Calculated properties

Calculations on BaIr2PdGa4(11-20) (space group R-3m, #166) (4.3 Å slab) with HSE06 yield a work function of 3.34 eV.